First-principles data

We ran HSE06 on r²SCAN geometries on an O atom (neighbours Ga at 1.87 Å (which has 4 O), Zn at 1.94 Å (3 O), In at 2.11 Å (4 O); 2.48 Å from the defect) at an O vacancy holding one H (charge 0; as H on metal; the missing O was bonded to 2 In and 2 Zn; nearest metals Zn at 1.7 Å, Zn at 1.7 Å, In at 2.7 Å, Ga at 3.0 Å and In at 3.2 Å) in a-InGaZnO4 model prepared by cooling at 270 K/ps (remark: not checked against measurements; a learned potential made the glass; the structure isn't a minimum in HSE06; it may ionize in a larger cell; this form is never the stable one in HSE06) and found that its isotropic ¹⁷O hyperfine coupling is -52.4 MHz, its principal ¹⁷O hyperfine value (smallest in size) is -38.8 MHz, its principal ¹⁷O hyperfine value (middle in size) is -39.2 MHz and its principal ¹⁷O hyperfine value (largest in size) is -79.2 MHz.